{"formula": "Br6 H8 P2 Sn1", "sg": "Fm-3m", "xc": "r2SCAN+rVV10", "electron density of states mass [m_e]": 0.37, "effective density of conduction states at 300 K [per cm³]": 5.7e+18, "distance to the next conduction band [eV]": 3.25, "hole mass [m_e]": 2.2, "hole density of states mass [m_e]": 7.5, "effective density of valence states at 300 K [per cm³]": 5.1e+20}
{"formula": "ordered K0.5Na0.5TlCl2", "sg": "P2/m", "xc": "r2SCAN+rVV10", "electron density of states mass [m_e]": 0.73, "effective density of conduction states at 300 K [per cm³]": 1.6e+19, "distance to the next conduction band [eV]": 0.47, "hole mass [m_e]": 1.5, "hole density of states mass [m_e]": 1.6, "effective density of valence states at 300 K [per cm³]": 5.2e+19}
{"formula": "germanium(IV) sulfate", "sg": "R3", "xc": "r²SCAN", "electron density of states mass [m_e]": 0.66, "effective density of conduction states at 300 K [per cm³]": 1.3e+19, "distance to the next conduction band [eV]": 1.58, "hole mass [m_e]": 14, "hole density of states mass [m_e]": 14, "effective density of valence states at 300 K [per cm³]": 1.3e+21}
{"formula": "C12H12N2Te2", "sg": "P-1", "xc": "r2SCAN+rVV10", "electron density of states mass [m_e]": 2.3, "effective density of conduction states at 300 K [per cm³]": 9e+19, "distance to the next conduction band [eV]": 0.70, "hole mass [m_e]": 1.4, "hole density of states mass [m_e]": 3.3, "effective density of valence states at 300 K [per cm³]": 1.5e+20}
{"formula": "Sr2IF3", "sg": "C2/m", "xc": "r²SCAN", "electron density of states mass [m_e]": 0.70, "effective density of conduction states at 300 K [per cm³]": 1.5e+19, "distance to the next conduction band [eV]": 0.51, "hole mass [m_e]": 1.2, "hole density of states mass [m_e]": 3.7, "effective density of valence states at 300 K [per cm³]": 1.8e+20}
{"formula": "Bi1 Br6 Li1 Mn1", "sg": "P-31c", "xc": "r2SCAN+U+rVV10", "electron density of states mass [m_e]": 1.5, "effective density of conduction states at 300 K [per cm³]": 4.6e+19, "distance to the next conduction band of its spin [eV]": 0.02, "hole mass [m_e]": 3.9, "hole density of states mass [m_e]": 12, "effective density of valence states at 300 K [per cm³]": 9.8e+20}
{"formula": "Na1 P5", "sg": "Pnma", "xc": "r²SCAN", "electron density of states mass [m_e]": 1.4, "effective density of conduction states at 300 K [per cm³]": 4.1e+19, "distance to the next conduction band [eV]": 0.00, "hole mass [m_e]": 0.65, "hole density of states mass [m_e]": 1.9, "effective density of valence states at 300 K [per cm³]": 6.5e+19}
{"formula": "Ag1 O8 S2 Y1", "sg": "P21/m", "xc": "r²SCAN", "electron density of states mass [m_e]": 0.64, "effective density of conduction states at 300 K [per cm³]": 1.3e+19, "distance to the next conduction band [eV]": 1.05, "hole mass [m_e]": 2.2, "hole density of states mass [m_e]": 6.2, "effective density of valence states at 300 K [per cm³]": 3.9e+20}
{"formula": "BaNd2Mo4O16", "sg": "C2/c", "xc": "r²SCAN", "electron density of states mass [m_e]": 15, "effective density of conduction states at 300 K [per cm³]": 1.5e+21, "distance to the next conduction band [eV]": 0.00, "hole mass [m_e]": 6.0, "hole density of states mass [m_e]": 7.3, "effective density of valence states at 300 K [per cm³]": 4.9e+20}
{"formula": "BaCuZn2F8", "sg": "P-1", "xc": "r²SCAN", "electron density of states mass [m_e]": 13, "effective density of conduction states at 300 K [per cm³]": 1.2e+21, "distance to the next conduction band of its spin [eV]": 2.07, "distance to the conduction bottom of the other spin [eV]": 2.09, "hole mass [m_e]": 6.6, "hole density of states mass [m_e]": 12}
{"formula": "Cu2 Np1 S5 Sr2", "sg": "C2/m", "xc": "r²SCAN", "electron density of states mass [m_e]": 7.4, "effective density of conduction states at 300 K [per cm³]": 5.1e+20, "distance to the next conduction band of its spin [eV]": 0.03, "hole mass [m_e]": 1.2, "hole density of states mass [m_e]": 1.6, "effective density of valence states at 300 K [per cm³]": 5.2e+19}
{"formula": "Ag1 Co2 F6", "sg": "P-1", "xc": "r2SCAN+U", "electron density of states mass [m_e]": 6.9, "effective density of conduction states at 300 K [per cm³]": 4.5e+20, "distance to the next conduction band of its spin [eV]": 3.37, "hole mass [m_e]": 7.1, "hole density of states mass [m_e]": 12, "effective density of valence states at 300 K [per cm³]": 1.1e+21}